Simulation summary

PBEsol on r2SCAN geometries gives Sc solute in ZrC (Fm-3m) (rich limits from the elemental reference phases or the onset of spontaneous vacancy formation, neglecting secondary compound phases) (remark: the same calculation in r2SCAN missed its lab check; this route is in doubt) an equilibrium Ea for Zr-vacancy-assisted diffusion from the ground-state site, Zr-rich of 12.07 eV and a Q (V_Zr mechanism, equilibrium, C-rich, from the most stable site) of 11.10 eV.